Calculated properties

crystal & space group & case & theory & calculated band gap [eV] & experimental value \\
\hline
trigonal SnGe₃ & P3m1, trigonal & +2.4% uniaxial strain along [0001], other dimensions held & PBEsol+D3 & 0.00 & - \\
monoclinic Th₃B₂C₃ & P2/m, monoclinic & -2% uniaxial strain along [001] & r²SCAN & 0.00 & - \\
rhombohedral YInN₂ & R3̄m, rhombohedral & - & TPSS & 1.53 & - \\
α-GaN & - & - & HSE06 & 2.98 & band gap 3.42 eV (direct) \\
corderoite (Hg₃S₂Cl₂) & - & at 1 GPa & HSE06@PBE & 3.03 & Hg3S2Cl2 (I213) at ambient pressure: band gap 2.56 eV (indirect) \\
hexagonal MgSe₂ & P6₃/mmc, hexagonal & - & rSCAN & 0.18 & - \\
bcc Sb & - & - & PBEsol & 0.00 & Sb (amorphous): band gap 0.1 eV \\
monoclinic Ta₃SbO₁₀ & Pm, monoclinic & - & HSE06@PBE & 2.63 & - \\